Calculated properties

Formula & Case & Functional & Remark & Result \\
\hline
a-Al$_{2}$O$_{3}$ slab with 7.2 surface OH per nm² & iodoethane adsorbed, A = 1.11 nm², P = 10 Pa & transition-state theory on HSE06-D3(BJ)//r²SCAN+rVV10 & not checked against measurements; one patch of a glass that a learned potential made; the slab has a lower form & log10 θ$_{eq}$ of the intact molecule at 250 °C, neglecting reactions -5.8 \\
a-SiO$_{2}$ slab with 4.1 surface OH per nm² & tricarbonyl(trimethylenemethane)ruthenium adsorbed on a full inhibitor layer of methanesulfonic acid (bound by MeSO3H + OH* → CH3SO3* + H2O; 3.4 per nm²), A = 1.45 nm², P = 10 Pa & transition-state theory on optB88-vdW//r²SCAN+rVV10 & not checked against measurements; one patch of a glass that a learned potential made; the slab has a lower form; with estimated vibrations & log10 θ$_{eq}$ of the intact molecule at 250 °C, neglecting reactions -6.5 \\
amorphous HfO2 with 6.7 OH per nm² & HfCl4 adsorbed on a full inhibitor layer of trimethoxy(propyl)silane (bound by Si(nPr)(OMe)3 + H* → SiC5H13O2* + CH4O; 2.5 per nm²), less one molecule per cell,, 1.19 nm² cell, gas at 10 Pa & transition-state theory on ωB97M-V//r²SCAN+rVV10 & not checked against measurements; one patch of a glass that a learned potential made; with estimated vibrations & log10 θ$_{eq}$ of the intact molecule at 250 °C, neglecting reactions 0.0 \\
amorphous Si$_{3}$N$_{4}$ with surface densities of 4.3 NH$_{2}$ and 4.3 NH per nm² & MoO2Cl2 adsorbed on a full inhibitor layer of HCOOH (bound by HCOOH + NH2* → CHO2* + NH3; 4.3 per nm²), less one molecule per cell,, A = 1.16 nm², P = 10 Pa & transition-state theory on HSE06-D3(BJ)//r²SCAN+rVV10 & not checked against measurements; one patch of a glass that a learned potential made; the slab has a lower form; with estimated vibrations & log10 θ$_{eq}$ of the intact molecule at 400 °C, neglecting reactions -3.4 \\
Cu$_{2}$O(100) surface bearing 5.6 bridging OH groups per nm², representing the native oxide of copper & bis(acetylacetonato)dicarbonylruthenium adsorbed, A = 1.43 nm², P = 10 Pa & transition-state theory on HSE06-D3(BJ)//r²SCAN+rVV10 & not checked against measurements & log10 θ$_{eq}$ of the intact molecule at 250 °C, neglecting reactions -4.5 \\
bare Ru(0001) & tetrakis(dimethylamido)hafnium adsorbed on a full inhibitor layer of acetylacetone (enol) (bound by Hacac → C5H7O2* + ½ H2; 2.5 per nm²), 1.57 nm² cell, gas at 10 Pa & transition-state theory on optB88-vdW//r²SCAN+rVV10 & not checked against measurements; with estimated vibrations & log10 θ$_{eq}$ of the intact molecule at 250 °C, neglecting reactions -4.9 \\
clean Co(0001) surface & MoO2Cl2 adsorbed on a full inhibitor layer of (dimethylamino)trimethylsilane (bound by SiMe3(NMe2) → SiC5H14N* + ½ H2; 2.0 per nm²), less one molecule per cell,, A = 1.47 nm², P = 10 Pa & transition-state theory on rev-vdW-DF2//r²SCAN+rVV10 & not checked against measurements; with estimated vibrations & log10 θ$_{eq}$ of the intact molecule at 400 °C, neglecting reactions 0.0 \\
clean (100)-oriented TiN surface & bis(ethylcyclopentadienyl)ruthenium adsorbed on a full inhibitor layer of butylamine (bound by BuNH2 → C4H10N* + ½ H2; 5.6 per nm²), less one molecule per cell,, A = 1.78 nm², P = 10 Pa & transition-state theory on r²SCAN+rVV10 & not checked against measurements; with estimated vibrations & log10 θ$_{eq}$ of the intact molecule at 250 °C, neglecting reactions -6.5 \\
clean W(110) surface & trichloro(cyclopentadienyl)hafnium adsorbed, A = 1.13 nm², P = 10 Pa & transition-state theory on rev-vdW-DF2//r²SCAN+rVV10 & this method missed its lab check on desorption; the adsorbed molecule has a nearly broken bond & log10 θ$_{eq}$ of the intact molecule at 250 °C, neglecting reactions 0.0 \\
clean Mo(110) surface & MoCl5 adsorbed on a full inhibitor layer of imidazole (bound by imidazole → C3H3N2* + ½ H2; 5.9 per nm²), A = 1.54 nm², P = 10 Pa & transition-state theory on optB88-vdW//r²SCAN+rVV10 & not checked against measurements; each molecule is taken to wait as the bound ion; the adsorbed precursor is ionized, so this holds only at about one per cell; with estimated vibrations & log10 θ$_{eq}$ of the intact molecule at 400 °C, neglecting reactions 0.0 \\
m-ZrO$_{2}$($\bar{1}$11) hydroxylated with 4.5 bridging OH nm⁻² & H2O adsorbed on a full inhibitor layer of (dimethylamino)trimethylsilane (bound by SiMe3(NMe2) + H* → SiC3H9* + C2H7N; 3.0 per nm²), A = 1.33 nm², P = 10 Pa & transition-state theory on HSE06-D3(BJ)//r²SCAN+rVV10 & r2SCAN+rVV10 missed its lab check on layers' densities and losses & log10 θ$_{eq}$ of the intact molecule at 250 °C, neglecting reactions -5.6 \\